Simulation summary

- Ca2PtO4 (space group I4/mmm, no. 139): DFT-r2SCAN calculated density 6.22 g/cm3, ΔE vs. competing phases 204 meV per atom, cohesive energy of the solid 5.04 eV atom⁻¹, electronic DOS g(EF) 0.21 per eV per atom
- Hf2SeS5 (space group Pm, no. 6): r2SCAN+rVV10 calculated density 5.88 g/cm3, ΔE vs. competing phases 11 meV per atom, cohesive energy of the solid 5.29 eV atom⁻¹
- Sn2GeSi (space group I-42d): DFT-r2SCAN calculated density 5.02 g/cm3, ΔE vs. competing phases 91 meV per atom, cohesive energy of the solid 3.68 eV atom⁻¹
- stannite Cu2CdSiTe4: r2SCAN+rVV10 calculated density 5.85 g/cm3, ΔE vs. competing phases 8 meV per atom, cohesive energy of the solid 3.24 eV atom⁻¹; vs measured: density 5.8811 g/cm³ (tetragonal, calculated from X-ray cell)
- RbGa7 (space group R-3m, no. 166): DFT-r2SCAN calculated density 5.30 g/cm3, ΔE vs. competing phases -37 meV per atom, cohesive energy of the solid 2.73 eV atom⁻¹, electronic DOS g(EF) 0.20 per eV per atom
- SrBiSe2F (space group Pmn21, no. 31): r2SCAN+rVV10 calculated density 6.30 g/cm3, ΔE vs. competing phases 7 meV per atom, cohesive energy of the solid 4.13 eV atom⁻¹
- Pt5AlP (space group P4/mmm): DFT-r2SCAN calculated density 16.40 g/cm3, ΔE vs. competing phases -31 meV per atom, cohesive energy of the solid 5.72 eV atom⁻¹, electronic DOS g(EF) 0.12 per eV per atom
- spinel Fe2GeO4: r2SCAN+U calculated density 5.50 g/cm3, ΔE vs. competing phases -43 meV per atom; vs measured: density 5.55 g/cm³ (spinel)
- AgCdGaTe3 (space group Cm, no. 8): DFT-r2SCAN calculated density 5.78 g/cm3, ΔE vs. competing phases 21 meV per atom, cohesive energy of the solid 2.66 eV atom⁻¹
- LiNbO3-type ZnSnO3: DFT-r2SCAN calculated density 6.86 g/cm3, ΔE vs. competing phases 32 meV per atom, cohesive energy of the solid 4.39 eV atom⁻¹
- CrCoSi (space group Pnma, no. 62): DFT-r2SCAN calculated density 6.43 g/cm3, ΔE vs. competing phases -62 meV per atom, cohesive energy of the solid 4.68 eV atom⁻¹
- Gd2Mo3O12 (space group C2/c): r2SCAN+U+rVV10 calculated density 5.74 g/cm3, ΔE vs. competing phases -29 meV per atom; vs measured: Gd2Mo3O12 (phase not stated): density 4.6 g/cm³